Computed values

Q: What does PBEsol give for the band of the O-H stretch of OH bonded to Si (2 modes per cell) at the reacting site before the step O-H* + Hf(NEtMe)4 → O-Hf(NEtMe)3* + HNEtMe on hydroxylated α-cristobalite SiO2(101) (single silanols, 4.9 OH/nm²) (supercell cross-section 1.6 nm²)?
A: The mean length of the bonds involved in the stretch is 0.979 angstrom.

Q: What does rev-vdW-DF2 give for the band of the O-H stretch of weakly hydrogen-bonded OH bonded to two Al (mixed with the O-H stretch of hydrogen-bonded OH bonded to two Al; one mode per cell) at the reacting site after the step O-H* + MoF6 → O-MoF5* + HF on hydroxylated alpha-Al2O3 (0001) carrying 15.3 × 10¹⁴ bridging OH/cm² (supercell cross-section 1.4 nm²) (remark: the product may have lower forms)?
A: The mean length of the bonds involved in the stretch is 0.973 angstrom.

Task: estimate the rev-vdW-DF2 result for the band of the symmetric B-Cl stretch of Cl bonded to B (mixed with the motion of the slab's own bonds; Si-B stretch of B bonded to two Cl and Si; one mode per cell) at the reacting site after the step Si-H* + BCl3 → Si-BCl2* + HCl on H-saturated Si(100)-2×1 (two H per dimer, one on each Si) (supercell cross-section 1.2 nm²) (remark: the product may have lower forms).
Answer: mean length of the bonds involved in the stretch 1.758 angstrom

Q: What does r2SCAN+rVV10 give for the band of the symmetric Si-C stretch of CH3 bonded to Si (mixed with the Si-N stretch of N bonded to two C and Si; one mode per cell) at the reacting site after the step N-H* + SiMe2(NMe2)2 → N-SiMe2(NMe2)* + HNMe2 on (0001) face of beta-Si3N4 carrying 6.0 NH2 sites and 6.0 NH sites per nm² (supercell cross-section 1.5 nm²) (remark: the product may have lower forms)?
A: The mean length of the bonds involved in the stretch is 1.870 angstrom, the k∥ (Cartesian, interatomic, along the bond) is 14.4 eV/Å² and the contribution of the assigned motion to the band is 24 %.

Task: estimate the PBEsol result for the band of the antisymmetric C-H stretch of CH3 bonded to N (the higher in wavenumber of 2 such; 2 modes per cell) at the reacting site after the step O-H* + SiMe2(NMe2)2 → O-SiMe2(NMe2)* + HNMe2 on hydroxylated monoclinic HfO2(-111), with 2.3 terminal OH and 2.3 bridging OH per nm² (1.3 nm² cell) (remark: the product may have lower forms).
Answer: mean length of the bonds involved in the stretch 1.101 angstrom